DFT results

formula	space group	case	functional	remark	highest optical phonon frequency at Γ [cm⁻¹]
rhombohedral Pd3Si2	R-3m	(0001) plane strained biaxially by +2.4%, remaining dimensions unchanged	DFT (r2SCAN)	without LO-TO splitting	356
hexagonal Mg3Y3AuSi2	P-62m	-	PET-OMat-S (machine-learned potential)	without LO-TO splitting	295